Computed values

According to TASK, Zn_Hf near the a-HfO2/a-InGaZn4O7 interface (interface 2, depth 1.0 Å into a-HfO2, 7 oxygen neighbors) (remark: one site in one model; shallow levels aren't counted; includes a wider rearrangement of the stack) has a stable defect charge at EF − EV = 0, with EV that of a-InGaZn4O7 of 2 e and a stable charge state with the Fermi level at the conduction band minimum of a-InGaZn4O7 of -2 e.